DFT results

Ta2Nb2As3P5 (space group No. 1) | PET-OMat-S (machine-learned potential) | atomic volume 17.1 Å^3/atom
CuGaGe (space group No. 216) | GGA-PBEsol | atomic volume 16.2 Å^3/atom
CdAl4As4Se (space group No. 8) | GGA-PBEsol | atomic volume 23.8 Å^3/atom
Hf3TiMn3Ir (space group Pmmm) | HISS | atomic volume 15.6 Å^3/atom
Ca2LaInSe2S2 (space group No. 10) | r²SCAN | atomic volume 27.1 Å^3/atom
TaAsTe (space group No. 71) | r²SCAN | atomic volume 21.2 Å^3/atom
RhPSe (space group No. 198) | GGA-PBEsol | atomic volume 16.2 Å^3/atom
Ba4MgSn (space group No. 123) | PET-MAD-S 1.6 (machine-learned potential) | atomic volume 48.8 Å^3/atom
Sc3Zn4Si2 (space group No. 189) | WC | atomic volume 15.9 Å^3/atom
Bi2Sb4O8BrCl (space group No. 139) | GGA-PBEsol | atomic volume 16.3 Å^3/atom
Ag2Te3 (space group No. 71) | PET-OMAD-S (machine-learned potential) | atomic volume 27.7 Å^3/atom
ordered W0.5Mo0.5 (space group No. 38) | r²SCAN | atomic volume 15.8 Å^3/atom
Zn2Cu2Sn3SiP8 (space group No. 5) | PET-MAD-S 1.6 (machine-learned potential) | atomic volume 21.0 Å^3/atom
La2NiGa10 (space group No. 139) | GGA-PBEsol | atomic volume 18.5 Å^3/atom
Zn2AlGa3Se4S4 (space group P222) | GGA-PBEsol | atomic volume 21.7 Å^3/atom
SrZrAs2O8 (space group C2/m) | PBE0-1/3 | atomic volume 15.1 Å^3/atom